Calculated properties

rev-vdW-DF2 run on SnCd3Se2Te2 (space group P4mm) finished: electronic density of states near the Fermi level (within about 0.2 eV) = 0.270 states/eV per atom
DFT (LDA) run on NiW2 (space group Fm-3m) finished: electronic density of states near the Fermi level (within about 0.2 eV) = 1.234 states/eV per atom, avg. Fermi velocity v_F = 3.666 10⁵ m/s